DFT results

Q: What does r²SCAN give for a sodium substitutional on zinc paired with an oxygen vacancy in B4 zinc oxide (charge -1, atom: Zn with 3 O at 2.01 to 2.03 Å and 2 Zn at 2.72 to 2.73 Å, 1.7 Å from the defect) (remark: the vacancy's electrons may be shared out unevenly)?
A: The Bader charge of Zn (ground state) is 0.86 e and the change in the Bader charge of Zn (from the perfect crystal) is -0.41 e.